Calculated properties

Crystal	Symmetry	Case	Functional	Energy relative to the C2/m ordering with 65% unlike pairs [meV/atom]
tungsten sulfoselenide (WSeS)	C2/m	C2/m-ordered, unlike-pair fraction 55%	r2SCAN+D3(BJ)	1.487